Computed values

We ran hybrid DFT (HSE06) on Ba₂V₃PF₂₄ in R32 and found that its calculated VBM–CBM gap is 5.0 eV.